| compound | space group | method | volume [Å³/atom] |
|---|---|---|---|
| cubic ordered Cd0.5Zn0.5Al2O4 | #216 | TPSS | 10 |